{"formula": "lone Sb ad-atom directly on MgO(100), with no layer in between", "xc": "rev-vdW-DF2", "remark": "not checked against measurements", "E_b of the adatom relative to the free atom (negative = bound) [eV]": -0.689}
{"formula": "ZB gallium(III) arsenide", "case": "nitrogen–hydrogen complex (N(As)–H(i)), total magnetic moment 1 μB for q = 0 and 0 μB for q = -1, metastable configuration at q = 0", "xc": "DD-r2SCAN", "remark": "one vibration describes it poorly; such values missed their lab check", "effective phonon energy ħΩ in charge state 0, along the 0/-1 configuration coordinate [meV]": 16, "Huang–Rhys factor in charge state -1, starting from the geometry of charge state 0": 36, "effective phonon energy ħΩ in charge state -1, along the 0/-1 configuration coordinate [meV]": 21}
{"formula": "amorphous In-Zn oxide (In:Zn = 5:1)", "case": "Zn atom (bonded to 5 O; to 4 O without the defect; 2.50 Å from the defect) at interstitial H (charge +1; as a hydroxyl; nearest metals Zn at 2.5 Å, In at 2.6 Å, In at 2.6 Å, In at 3.0 Å and Zn at 3.2 Å)", "xc": "LAK on r2SCAN geometries", "remark": "such values missed their lab check; a learned potential made the glass", "⁶⁷Zn C_Q [MHz]": 16.2}
{"formula": "reaction Ni(CH2CHCH2)* + H* → Ni* + CH3CHCH2* on Ni/Si-terminated NiSi(010) (axes b < a < c)", "xc": "harmonic transition-state theory on RPBE//rev-vdW-DF2", "log10 of the forward rate constant in s⁻¹ at 200 °C, per site at unit coverages": 2.8, "log10 of the forward rate constant in s⁻¹ at 300 °C, per site at unit coverages": 4.6, "log10 of the forward rate constant in s⁻¹ at 400 °C, per site at unit coverages": 5.8, "lg(k_rev/s⁻¹) at 300 °C, site-normalised, unit coverages": 2.5}
{"formula": "CH3NH2/Ni2Al3(10-11) (Al-terminated)", "xc": "r2SCAN+rVV10//rev-vdW-DF2", "remark": "the same calculation in rev-vdW-DF2 missed its lab check on binding energies", "harmonic-oscillator adsorption free energy at 10 Pa, 200 °C [eV]": -0.17, "harmonic-oscillator adsorption free energy at 10 Pa, 300 °C [eV]": 0.08, "harmonic-oscillator adsorption free energy at 10 Pa, 400 °C [eV]": 0.32}
{"formula": "hydroxylated (001) surface of anatase TiO2, bearing 4.7 terminal OH groups per square nanometre", "case": "reaction O-Ti(OtBu)3* + H2O → O-Ti(OH)(OtBu)2* + tBuOH (co-reactant's ligand exchange; following O-H* + Ti(OtBu)4 → O-Ti(OtBu)3* + tBuOH; the grafted Ti is bonded to one O and one OH of the surface), lateral cell area of 1.28 nm²", "xc": "transition-state theory on rev-vdW-DF2//r2SCAN+rVV10", "remark": "r2SCAN+rVV10 missed its lab check on barriers; the products lie above the transition state", "log10 of the rate constant in s⁻¹ from the adsorbed state at 300 °C": 9.2, "log10 of the rate constant in s⁻¹ from the adsorbed state at 400 °C": 9.7}
{"formula": "gallium zinc oxide (amorphous, 2 Ga per 1 Zn)", "case": "Zn atom (bonded to 4 O; 3.97 Å from the defect) at an O vacancy holding one H (charge +1; as H on metal; the missing O was bonded to 2 Ga and 1 Zn; nearest metals Ga at 1.7 Å, Zn at 2.0 Å, Ga at 2.5 Å, Zn at 2.9 Å and Ga at 3.1 Å)", "xc": "r2SCAN", "remark": "not checked against measurements; a learned potential made the glass; includes a lasting rearrangement of the glass; without the cell's charged background, about 0.2 eV higher per unit of positive charge; with the core hole its sign may differ", "ΔE_B(Zn 1s, initial state) with respect to the pristine-film Zn average [eV]": 0.18, "initial-state chemical shift of the Zn 1s XPS binding energy from the same atom's defect-free value [eV]": -0.08}
{"formula": "hydroxylated wurtzite ZnO(0001) (5.6 bridging OH/nm²)", "case": "surface Zn atom (bonded to 4 O, and to F of the adsorbate; 1.2 Å below the adsorbate-free surface's top heavy atom) beside intact adsorbed BF3, adsorbate coverage of 0.92 per nm²", "xc": "r2SCAN ΔSCF on r2SCAN+rVV10 geometries", "remark": "its lab check passed, but had no case like this; the slab has an unscreened polarization field; a bond of the surface opens", "ΔBE_final(Zn 2p3/2) vs. substrate peak [eV]": 0.44}
{"formula": "indium gallium oxide (amorphous, 1 In per 2 Ga)", "case": "O atom (bonded to 2 In and 1 Ga; 3.47 Å from the defect) at an O vacancy (charge 0; the missing O was bonded to 2 Ga; nearest metals Ga at 1.6 Å, Ga at 1.7 Å, Ga at 2.6 Å, In at 3.3 Å and In at 3.5 Å)", "xc": "HSE06 on r2SCAN geometries", "remark": "such values missed their lab check; a learned potential made the glass", "¹⁷O C_Q [MHz]": 6.00}
{"formula": "Rh at a Σ = 11 (332)[1-10] symmetric tilt GB in body-centred cubic Mo", "case": "1 solute atom per 0.93 nm²", "xc": "RPBE", "remark": "only its sign in r2SCAN was checked against measurements", "ΔW_sep per solute atom (Rice-Wang), solute at the most stable site of either fracture surface, negative for embrittlement [eV]": 0.19}
{"formula": "Al(C2H5)3 adsorbed on Al-terminated γ-TiAl(110) precovered with 17.5 F per nm²", "case": "lateral cell area: 1.37 nm²", "xc": "r2SCAN+rVV10//rev-vdW-DF2", "remark": "the same calculation in rev-vdW-DF2 missed its lab check on clean surfaces; the surface itself rearranges; the layer has a lower arrangement that the search missed; the search may have missed a lower arrangement of the layer; may include a further rebuilding of the surface; the slab's lower magnetic state isn't used", "surface binding energy of the adsorbate, E_b (negative if bound) [eV]": -1.07}
{"formula": "otherwise Cl-covered Ge(001)-2×1", "case": "reaction Cl* + H* → HCl(g) (recombinative desorption) at the two atoms of one dimer (Ge-Cl and Sn-H), 2.56 nm² cell", "xc": "transition-state theory on HSE06-D3(BJ)//r2SCAN+rVV10", "remark": "r2SCAN+rVV10 missed its lab check on barriers; the products lie above the transition state", "lg(k/s⁻¹) at 300 °C": 0.6, "lg(k/s⁻¹) at 400 °C": 2.4, "lg(k/s⁻¹) at 500 °C": 3.8}
{"formula": "amorphous In-Ga-Zn oxide (In:Ga:Zn = 3:1:2)", "case": "O atom (bonded to 2 Ga and 1 Zn; to 1 In, 2 Ga and 1 Zn without the defect; 2.56 Å from the defect) at an O vacancy with one H 2.8 Å away (charge -1; as H on metal; the missing O was bonded to 1 In, 1 Ga and 2 Zn; the metals nearest to the vacant site are Ga at 1.5 Å, In at 1.8 Å, Zn at 2.7 Å, Zn at 2.9 Å and Zn at 3.0 Å)", "xc": "r2SCAN", "remark": "such values missed their lab check; a learned potential made the glass; it may ionize in a larger cell; metals trap two of the electrons, and in HSE06 such forms are almost never as stable as charge +1", "¹⁷O C_Q [MHz]": 4.45, "electric field gradient asymmetry parameter": 0.14}
{"formula": "monoclinic gallia", "case": "substitutional lithium on the gallium site, charge -1, spin 1/2, on the Ga site with 4 O at a mean 1.84 Å, about Cs symmetry, nucleus: O with 2 Ga at 1.78 to 1.84 Å and 1 Li at 1.83 Å, 2.94 Å from the atom with the most spin, mean of 2 alike", "xc": "HSE06", "a_iso(¹⁷O) [MHz]": -3.06, "axial component of the ¹⁷O hyperfine tensor, (A∥ − A_iso)/2 [MHz]": -3.38, "electric quadrupole interaction constant eQV_zz/h of O-17 [MHz]": -5.82, "asymmetry parameter η": 0.66, "atomic spin population (Voronoi partitioning) [electrons]": 0.018, "integrated s spin density inside the atomic PAW sphere [electrons]": 0.001}
{"formula": "O adatoms on Al-terminated D023-ZrAl3(110)", "case": "lateral cell area: 1.47 nm²", "xc": "rev-vdW-DF2", "remark": "not checked against measurements", "E_f per adsorbate at 0.7 nm⁻² (average, referenced to O2(g)) [eV]": -4.30}
{"formula": "gallium zinc oxide (amorphous, 1 Ga per 2 Zn)", "case": "Zn atom (bonded to 4 O; 3.88 Å from the defect) at an O vacancy holding two H (charge 0; as two H on metals; the missing O was bonded to 1 Ga and 3 Zn; nearest metals Ga at 1.7 Å, Zn at 2.2 Å, Zn at 2.4 Å, Zn at 2.5 Å and Zn at 3.3 Å)", "xc": "HSE06 on r2SCAN geometries", "remark": "such values missed their lab check; a learned potential made the glass; includes a lasting rearrangement of the glass; the sign means little, as η is near 1", "⁶⁷Zn C_Q [MHz]": -17.8}